First-principles data

Cu3NiZn4 (space group I4/mmm) by GGA-PBEsol (remark: doubtful: the cell and its end members may not have kept one structure) -> ΔE_mix vs. P4/mmm CuZn and P4/mmm NiZn 3.742 meV atom⁻¹